Computed values

- non-crystalline InGaZnO4 formed by cooling at 270 kelvin per picosecond, Zn atom (bonded to 4 O at 1.92 to 2.15 Å), undefected host, quenched structure no. 7: HSE06 on r2SCAN geometries (remark: such values missed their lab check; a learned potential made the glass) C_Q (e²qQ/h) of ⁶⁷Zn 30.6 MHz